crystal & symmetry & functional & result \\
\hline
Li$_{3}$MnRhO$_{6}$ & C2 & r2SCAN+U & saturation magnetic polarisation J$_{s}$ 0.11 T \\
Ba$_{2}$SrIn$_{2}$ & P4/mbm & DFT-r2SCAN & saturation magnetic polarisation J$_{s}$ 0.010 T; spin polarization ratio at the Fermi level -13 % \\
La$_{4}$ScZn$_{5}$ & P4/mmm & DFT-r2SCAN & saturation magnetic polarisation J$_{s}$ 0.034 T; spin polarization ratio at the Fermi level 5 % \\
YbV(AsO4)2 & C2/m & r2SCAN+U & saturation magnetic polarisation J$_{s}$ 0.077 T; spin polarization ratio at the Fermi level 100 % \\